Calculated properties

compound, system, method, remark, "coverage-induced shift of the transition-state energy from its clean-surface value, both relative to the gas phase [eV]"
"Si3H8* → SiH3SiH2SiH2* + H* on I-precovered, Si-terminated tetragonal MoSi2(112) (5.6 I/nm²)", 1.24 nm² cell, rev-vdW-DF2, "this method missed its lab check on clean surfaces' barriers; the barrier may be far too high, as the path may not begin at the reactant's lowest pose; the surface itself rearranges; the layer rearranges into a higher form than its reference, and a lower one may exist; the search may have missed a lower arrangement of the layer; it binds differently on the clean surface", 0.97
dissociation of N(CH3)2* into CH3NCH2* and H* on the Si-terminated NbSi2(10-12) surface precovered with 13.7 Si atoms/nm², 1.53 nm² cell, optB88-vdW//rev-vdW-DF2, the same calculation in rev-vdW-DF2 missed its lab check on clean surfaces' barriers; the layer has a lower arrangement that the search missed; the surface itself rearranges, -0.09
reaction Ir(CH2CHCHCH2)(Cp)* → Ir(Cp)* + CH2CHCHCH2* on Ir(111) precovered with 1.9 (Cp) per nm², 1.61 nm² cell, rev-vdW-DF2, this method missed its lab check on clean surfaces' barriers; the layer has a lower arrangement that the search missed; DFT didn't follow the whole path; it binds differently on the clean surface; the clean surface's value is doubtful, 0.96
reaction Mo(CH2CHCH2)Cp(CO)2* + O* → Mo(CH2CHCH2)(CO)2* + cyclo[CH(O)CHCHCHCH]* on Mo(321) precovered with 10.8 O per nm², 1.67 nm² cell, RPBE//rev-vdW-DF2, "the barrier may be far too high, as the path may not begin at the reactant's lowest pose; the clean surface was searched harder than the layer; only an estimate, as no saddle converged; it binds differently on the clean surface; the clean surface's cell may differ in width; the clean surface's value is doubtful", 5.54
reaction Ti(N(CH3)2)2Cl2* → Ti(N(CH3)2)2Cl* + Cl* on Si-terminated C54-TiSi2(111) precovered with 5.1 I per nm², 1.36 nm² cell, rev-vdW-DF2, "this method missed its lab check on clean surfaces' barriers; the barrier may be too high, as the path starts above the reactants' lowest state; the layer rearranges into a higher form than its reference, and a lower one may exist; it binds differently on the clean surface", 0.64
the reaction RuO(CH2CHCHCH2)* → Ru(CH2CHCHCH2)* + O* on Ru(10-15) precovered with 8.9 O per nm², 1.35 nm² cell, rev-vdW-DF2, "this method missed its lab check on clean surfaces' barriers; the layer rearranges into a higher form than its reference, and a lower one may exist; the search may have missed a lower arrangement of the layer; the clean surface was searched harder than the layer; it binds differently on the clean surface", 3.26
the reaction SiI2* → SiI* + I* on Si-terminated TaSi2(10-12) precovered with 15.7 Si per nm², 1.53 nm² cell, r²SCAN+rVV10//rev-vdW-DF2, "the same calculation in rev-vdW-DF2 missed its lab check on clean surfaces' barriers; the barrier may be too high, as the path starts above the reactants' lowest state; counts from the reactant's rearranged layer; the top may be too high, as its layer is in a higher form than the reactant's; the layer is metastable; the clean surface's value is doubtful", 0.18
the reaction Rh(acac)(cod)* → Rh(acac)* + cod* on Rh(111) precovered with 5.7 NH per nm², "1.57 nm² cell, acac: acetylacetonate, cod: 1,5-cyclooctadiene", r²SCAN+rVV10//rev-vdW-DF2, "the same calculation in rev-vdW-DF2 missed its lab check on clean surfaces' barriers; the clean surface's value is doubtful; only an estimate, as no saddle converged; the slab's lower magnetic state isn't used; it binds differently on the clean surface", 2.26
dissociation of N(CH3)2* into CH3NCH2* and H* on the Al-terminated θ-CuAl2(001) surface precovered with 13.7 O atoms/nm², 1.46 nm² cell, r²SCAN+rVV10//rev-vdW-DF2, "the same calculation in rev-vdW-DF2 missed its lab check on clean surfaces' barriers; the layer has a lower arrangement that the search missed; the barrier may be too high, as the path starts above the reactants' lowest state; the surface itself rearranges; counts from the reactant's rearranged layer; the top may be too high, as its layer is in a higher form than the reactant's; may include a further rebuilding of the surface", -0.09
Ni(CO)4* → Ni(CO)3* + CO* step on a mixed Ni/Si-terminated NiSi(111) slab carrying 4.3 co-adsorbed I per nm², 1.16 nm² cell, optB88-vdW//rev-vdW-DF2, the same calculation in rev-vdW-DF2 missed its lab check on clean surfaces' barriers; it binds differently on the clean surface; the clean surface's value is doubtful, 0.93
reaction SiH3N(CH3)2* → N(CH3)2* + SiH3* on Co/Si-terminated CoSi(100) precovered with 1.9 (EtCp) per nm², 1.56 nm² cell, rev-vdW-DF2, "this method missed its lab check on clean surfaces' barriers; only an estimate, as no saddle converged; the clean surface's cell may differ in width", 0.44
the reaction CoH(PF3)4* + H* → Co(PF3)4* + H2* on Si-terminated CoSi2(111) precovered with 8.1 H per nm², 1.49 nm² cell, RPBE//rev-vdW-DF2, the layer has a lower arrangement that the search missed; the clean surface's cell may differ in width; the clean surface's value is doubtful; further bonds break past the saddle, -0.38
the reaction AlCl3* → AlCl2* + Cl* on Al-terminated RuAl(100) precovered with 13.0 F per nm², 1.07 nm² cell, RPBE//rev-vdW-DF2, "the barrier may be too high, as the path starts above the reactants' lowest state; the saddle has no imaginary mode on a rigid slab; the surface itself rearranges; the layer rearranges into a higher form than its reference, and a lower one may exist; it binds differently on the clean surface; the clean surface's value is doubtful", 1.55
reaction SiHCl3* → SiCl3* + H* on Si-terminated PtSi(011) (axes b < a < c) precovered with 3.8 CH2CHCH2 per nm², 1.58 nm² cell, r²SCAN+rVV10//rev-vdW-DF2, "the same calculation in rev-vdW-DF2 missed its lab check on clean surfaces' barriers; the barrier may be too high, as the path starts above the reactants' lowest state; it binds differently on the clean surface", 0.75
reaction Ni(CH2CHCH2)(Cp)* → Ni(CH2CCH2)(Cp)* + H* on Si-terminated NiSi2(111) precovered with 5.2 H per nm², 1.15 nm² cell, r²SCAN+rVV10//rev-vdW-DF2, the same calculation in rev-vdW-DF2 missed its lab check on clean surfaces' barriers; the saddle is mainly another motion than the bond's breaking; the clean surface's value is doubtful, 0.59
"WBr5* → WBr4* + Br* on H-precovered, Si-terminated tetragonal WSi2(112) (7.2 H/nm²)", 1.24 nm² cell, RPBE//rev-vdW-DF2, "the layer rearranges into a higher form than its reference, and a lower one may exist; the top lies below the separated reactants or products", 1.89
the reaction SiH2I2* → SiH2I* + I* on Si-terminated Mo3Si(110) precovered with 5.9 I per nm², 1.35 nm² cell, RPBE//rev-vdW-DF2, "only an estimate, as no saddle converged; it binds differently on the clean surface", 3.59
reaction Si2Cl6* → 2 SiCl3* on Ni-terminated δ-Ni2Si(100) (axes b < a < c) precovered with 13.4 Si per nm², 1.05 nm² cell, r²SCAN+rVV10//rev-vdW-DF2, "the same calculation in rev-vdW-DF2 missed its lab check on clean surfaces' barriers; a lower path, on which other bonds change too, may exist; only an estimate, as no saddle converged; it binds differently on the clean surface; the clean surface's value is doubtful", 1.24
reaction Al(CH3)3* → Al(CH3)2* + CH3* on Al-terminated Al3Ta(110) whose surface already holds 3.6 N(CH3)2 per nm², 1.4 nm² cell, rev-vdW-DF2, "this method missed its lab check on clean surfaces' barriers; the saddle has no imaginary mode on a rigid slab; the layer rearranges into a higher form than its reference, and a lower one may exist; the barrier may be too low, as DFT didn't follow the whole path; the saddle is mainly another motion than the bond's breaking; it binds differently on the clean surface; the clean surface's value is doubtful", 1.18
Al(CH3)2Cl* → Al(CH3)Cl* + CH3* step on a mixed Al/Co-terminated CoAl(110) slab carrying 6.6 co-adsorbed Cl per nm², 0.91 nm² cell, optB88-vdW//rev-vdW-DF2, "the same calculation in rev-vdW-DF2 missed its lab check on clean surfaces' barriers; the program warned about an electronic state; the layer rearranges into a higher form than its reference, and a lower one may exist; it binds differently on the clean surface", 1.23
reaction Si2H6* → SiH3SiH2* + H* on Si-terminated MnP-type RhSi(011) (axes b < a < c) precovered with 4.4 CH2CHCH2 per nm², 1.58 nm² cell, RPBE//rev-vdW-DF2, "the barrier may be too high, as the path starts above the reactants' lowest state; the layer rearranges into a higher form than its reference, and a lower one may exist; the clean surface was searched harder than the layer; the saddle is mainly another motion than the bond's breaking; it binds differently on the clean surface", 2.25